First-principles data

## Mg3Sc6Hf2Ti (Cmmm)
DFT-HSE06 results
average volume per atom: 23.1 Å³/atom

## As$_{4}$La$_{2}$NiPd$_{3}$ (No. 21)
PBEsol+DMFT results
maximum long-time d-shell magnetic moment in the paramagnetic phase: 0.062 μ_B
maximum equal-time d-shell moment: 0.976 μ_B
quasiparticle mass enhancement 1/Z: 1.111

## Pb2Zn3CdO6 (C2)
DFT-HSE06 results
calculated smallest direct gap: 2.757 eV

## SSeSnSr (No. 25)
DFT-PBEsol results
remark: doubtful: the gap is so narrow that the bands may be inverted
directional harmonic mean hole mass ⟨1/m$_{h}$*⟩⁻¹: 0.078 m_e

## MoSTe (No. 8), -1.5% [010] uniaxial strain
rVV10 results
average volume per atom: 22.6 Å³/atom

## Al$_{2}$Sc$_{3}$Zn (No. 123)
DFT-PBEsol results
C33: 98.80 GPa
C44: 89.85 GPa
direction-averaged ω$_{p}$: 3.268 eV
free-carrier plasma energy in the ab plane: 3.516 eV
c-axis unscreened plasma energy: 2.707 eV
mean ρ$_{0}$ × λ over crystal directions: 18.71 10⁻¹⁶ Ω m²

## AuCl$_{2}$Cs$_{4}$H (No. 10), uniaxial ε_[010] = +1.5%, ε$_{⊥}$ = 0
DFT-PBEsol results
calculated smallest direct gap: 2.340 eV

## Ge$_{3}$Ir$_{2}$Ti$_{3}$ (No. 189)
DFT-PBEsol results
a-axis length: 7.036 Å
unit cell dimension c: 2.894 Å
calculated density: 9.984 g/cm³
mean nearest-neighbor separation: 2.612 Å

## AlCuPtRu (No. 131), keeping the PtAgCuAl lattice
DFT-HSE06 results
calculated band gap: 0.00 eV

## AuTiZn$_{4}$ (No. 191)
DFT-PBEsol results
bulk elastic modulus: 124 GPa

## YSc3Ag4 (P4/mmm)
r2SCAN+rVV10 results
N(E) within ~0.2 eV of E$_{F}$: 0.673 states/eV per atom

## molybdenum diphosphide (No. 12), ε$_{biax}$ = -1.5% in the (001) plane
TASK results
N(E) within ~0.2 eV of E$_{F}$: 0.177 states/eV per atom

## ScAl3N4 (P3m1), -2% biaxial strain in the (0001) plane
DFT-HSE06 results
calculated smallest direct gap: 4.137 eV

## BrCl$_{4}$IRb$_{2}$Se (No. 107), shear strain of +1.5% between the [100] and [001] directions
AM05 results
calculated smallest direct gap: 2.051 eV

## AsCaMgPSr (No. 36)
DFT-HSE06 results
average volume per atom: 26.0 Å³/atom

## Ag$_{3}$Hf$_{2}$Pd (No. 99)
DFT-HSE06 results
calculated band gap: 0.00 eV

## TiZn$_{3}$ (No. 194)
PET-OMat-S (machine-learned potential) results
E$_{form}$: -0.21 eV atom⁻¹

## MnPd2Pb (Fm-3m)
LAK results
N(E) within ~0.2 eV of E$_{F}$: 0.418 states/eV per atom
average Fermi velocity: 7.375 10⁵ m/s
spin polarization near the Fermi level: -8.26 %
highest spin magnetic moment among all atomic sites: 4.321 μ_B

## Al$_{2}$GaInSb$_{4}$ (No. 38)
PET-OMAD-S (machine-learned potential) results
bulk elastic modulus: 49 GPa

## RuTa$_{5}$ (No. 65)
DFT-r2SCAN results
N(E) within ~0.2 eV of E$_{F}$: 0.769 states/eV per atom
direction-averaged ω$_{p}$: 6.179 eV
mean ρ$_{0}$ × λ over crystal directions: 7.946 10⁻¹⁶ Ω m²

## AgCaMgY (No. 216), +3.6% [110] uniaxial strain
DFT-r2SCAN results
lowest optical-branch frequency at the BZ center (negative for an imaginary mode): 55.33 cm^-1

## LaPdSi (No. 109)
DFT-r2SCAN results
E$_{form}$: -0.99 eV atom⁻¹

## ordered Cd$_{0.75}$Hg$_{0.25}$Te (No. 215)
GAM results
remark: without LO-TO splitting
highest optical phonon frequency at Γ: 120 cm^-1

## YGaAl2 (P4/mmm)
MS-B86bl results
average volume per atom: 19.3 Å³/atom